1. SrMgSe2 (R-3m), at 600 K: r2SCAN+rVV10 median mean free path of heat carriers 5.0 nm, κ-weighted median phonon speed 2.2 km s⁻¹, median relaxation time τ of the heat carriers 2.3 ps
2. MnWO4 (P2/c), at 300 K: r2SCAN+U median mean free path of heat carriers 21 nm, κ-weighted median phonon speed 2.6 km s⁻¹, median relaxation time τ of the heat carriers 7.4 ps
3. BaSr2Bi2 (P-3m1): r2SCAN+rVV10 average second-order on-site IFC of Ba atoms 41 N/m, average second-order on-site IFC of Sr atoms 58 N/m, average second-order on-site IFC of Bi atoms 60 N/m
4. Ba2 Si1 (Fm3̄m, no. 225): DFT (r2SCAN) rms vibrational amplitude of barium along a single axis at T = 0 K 0.046 Å, rms vibrational amplitude of silicon along a single axis at T = 0 K 0.063 Å